Crystal & Space group & System & Functional & Remark & E$_f$ [eV] \\
\hline
HfRh3Ge2 & P63/mmc & neutral Rh vacancy (14-fold site), 36-atom cell, from the pure elements & PET-MAD-S 1.6 (machine-learned potential) & - & 1.63 \\
hexagonal Al$_2$Fe$_3$Si & P6$_3$/mmc, hexagonal & neutral aluminum vacancy (VAl), 36-atom simulation cell, with respect to the elemental phases & PBEsol & - & 3.15 \\
Zr6InAl & Pm-3 & neutral Al vacancy, 32-atom cell, from the pure elements & PBEsol+D3(BJ) & - & 3.99 \\
tetragonal AgAl$_3$Ba$_2$Zn$_4$ & P$\bar{4}$m2, tetragonal & neutral silver self-interstitial (Ag$_{\mathrm{i}}$), 40-atom simulation cell, with respect to the elemental phases & r2SCAN & - & 1.02 \\
trigonal Ga$_2$Mn$_2$S$_5$ & P$\bar{3}$m1, trigonal & neutral sulfur vacancy (VS) (6-fold site), 36-atom simulation cell, with respect to the elemental phases & rVV10 & not the ground state & 2.95 \\
tetragonal Ni$_9$Sb$_2$Ti & P4/mmm, tetragonal & neutral nickel vacancy (VNi) (site 4 of 4), 48-atom simulation cell, with respect to the elemental phases & r2SCAN & - & 1.23 \\
orthorhombic MoSi$_{10}$Ta$_2$W$_2$ & Fmm2, orthorhombic & neutral tungsten vacancy (VW) (site 1 of 2), 45-atom simulation cell, with respect to the elemental phases & r2SCAN & - & 4.22 \\
K2AuBr4 & P4/mmm & neutral Au vacancy, 28-atom cell, from the pure elements & PBEsol+D3(BJ) & doubtful: it includes the strain energy of another functional's geometry & 0.28 \\
MnSn4Te5 & I4 & neutral Te vacancy (next to 1 Mn and 5 Sn), 30-atom cell, from the pure elements & r2SCAN & not the ground state; doubtful: it includes the strain energy of another functional's geometry & 1.61 \\
tetragonal Cu$_4$MgTi & P4/mmm, tetragonal & neutral titanium-on-magnesium antisite defect (TiMg), 24-atom simulation cell, with respect to the elemental phases & BLYP & doubtful: it includes the strain energy of another functional's geometry & -0.16 \\
tetragonal Ge$_2$RhRuSr$_2$ & P$\bar{4}$m2, tetragonal & neutral rhodium-on-germanium antisite defect (RhGe), 24-atom simulation cell, with respect to the elemental phases & r2SCAN+D3(BJ)-ATM & - & 2.27 \\
cubic magnesium indium selenide & Fd$\bar{3}$m, cubic & neutral indium vacancy (VIn), 28-atom simulation cell, with respect to the elemental phases & r2SCAN+D3(BJ)-ATM & - & 5.30 \\
VPt6Pd & P4/mmm & neutral O interstitial, 32-atom cell, from the pure elements & OFR2 & doubtful: it includes the strain energy of another functional's geometry & 2.49 \\
cubic Co$_7$Ge$_6$Ti$_4$ & Im$\bar{3}$m, cubic & neutral cobalt vacancy (VCo) (4-fold site), 34-atom simulation cell, with respect to the elemental phases & LDA & doubtful: it includes the strain energy of another functional's geometry & 1.80 \\
monoclinic aluminum oxide & Cm, monoclinic & neutral oxygen vacancy (VO) (3-fold site), supercell size: 30 atoms, chemical potential limit: O-rich & MACE-MPA-0 (machine-learned potential) & - & 7.33 \\
trigonal HfS$_2$SnTe$_2$ & P3m1, trigonal & neutral tin-on-hafnium antisite defect (SnHf), 24-atom simulation cell, with respect to the elemental phases & MACE-MPA-0 (machine-learned potential) & doubtful: it includes the strain energy of another functional's geometry & 3.04 \\
GaBAsSb & Pmm2 & neutral Sb-on-Ga antisite, 32-atom cell, from the pure elements & r2SCAN & - & 2.84 \\
Sn2OF2 & C2/m & neutral O vacancy, 30-atom cell, from the pure elements & LDA & doubtful: it includes the strain energy of another functional's geometry & 4.33 \\
orthorhombic Cd$_6$Se$_5$Te & Pmm2, orthorhombic & neutral tellurium self-interstitial (Te$_{\mathrm{i}}$), 24-atom simulation cell, with respect to the elemental phases & SevenNet-l3i5 (machine-learned potential) & - & 1.53 \\
tetragonal Au$_3$Ga$_4$La$_2$Mg & P$\bar{4}$m2, tetragonal & neutral gallium vacancy (VGa) (site 2 of 3), 30-atom simulation cell, with respect to the elemental phases & r2SCAN & - & 1.42 \\
La2Rh4AgSb3 & P-4m2 & neutral La-on-Rh antisite (site 2 of 3), 30-atom cell, from the pure elements & PBEsol & - & 1.73 \\
Mg3Ru2Ga3 & P-62m & neutral Ga-on-Mg antisite, 24-atom cell, from the pure elements & SCAN & doubtful: it includes the strain energy of another functional's geometry & 0.11 \\
orthorhombic CdSeTeZn & I2$_1$2$_1$2$_1$, orthorhombic & neutral zinc-on-cadmium antisite defect (ZnCd) (site 2 of 2), 32-atom simulation cell, with respect to the elemental phases & PBEsol & - & -0.08 \\
orthorhombic AuLaOS & Cmme, orthorhombic & neutral gold self-interstitial (Au$_{\mathrm{i}}$), 32-atom simulation cell, with respect to the elemental phases & PBEsol+D3 & doubtful: it includes the strain energy of another functional's geometry & 2.59 \\